Simulation summary

We ran r2SCAN meta-GGA on trigonal Ag2P2Th [P-3m1, #164] (at 600 K) and found that its frequency below which heat is carried (50%) is 44 cm-1 and its frequency below which heat is carried (90%) is 111 cm-1. When POF [P21] is calculated with r2SCAN+rVV10, the mean phonon frequency (P) is 432 cm-1, the mean phonon frequency (O) is 481 cm-1 and the mean phonon frequency (F) is 319 cm-1.